First-principles data

RPBE predicts that a (010)-oriented surface of Dy₂Pt₆Ga in C2/m, #12 has an adsorption energy of CH3 by RPBE of 0.49 eV.

RPBE predicts that a (001)-oriented surface of CaIrSn₂ in Immm, #71 has an adsorption energy of CH3 by RPBE of 0.90 eV.

RPBE predicts that a (0001)-oriented surface of CuCo₃Te₆ in P3̄1m, #162 has an adsorption energy of CH3 by RPBE of 0.75 eV.